Computed values

1. Ba₂SeTe (R3̄m, no. 166): PBEsol+D3 (remark: doubtful: it includes the strain energy of another functional's geometry) formation enthalpy -2.05 eV/atom
2. VTi₂S₃ (P6₃22, no. 182): vdW-DF2 formation enthalpy -1.21 eV/atom
3. Mo₂Ta₄ZrHfC₆ (Pm, no. 6): r²SCAN+SOC (remark: doubtful: it includes the strain energy of another functional's geometry) formation enthalpy -0.60 eV/atom
4. Ru₅Y₆Mg (Immm, no. 71): MACE-MPA-0 (machine-learned potential) formation enthalpy -0.28 eV/atom
5. Al₂In₄P₃SbAs₂ (R3, no. 146): PBEsol formation enthalpy -0.21 eV/atom
6. Ti₂HfC₂ (R3̄m, no. 166): SOGGA (remark: doubtful: it includes the strain energy of another functional's geometry) formation enthalpy -0.78 eV/atom
7. AlRh₄Y₂Ge₃ (P4̄m2, no. 115): PET-OMAD-S (machine-learned potential) formation enthalpy -0.93 eV/atom
8. GaNiZr₄ (P4/mcc, no. 124): MACE-MPA-0 (machine-learned potential) formation enthalpy -0.38 eV/atom
9. Hg₃Cs₂Ge₂S₈ (P1̄, no. 2): r2SCAN formation enthalpy -0.69 eV/atom
10. AlSiS₃ (P3̄1m, no. 162): r2SCAN (remark: doubtful: it includes the strain energy of another functional's geometry) formation enthalpy -0.92 eV/atom
11. Sn₂CuAuAg₇ (Cm, no. 8): r2SCAN formation enthalpy 0.03 eV/atom
12. Fe2Rh6B (Fm-3m): r2SCAN formation enthalpy -0.18 eV/atom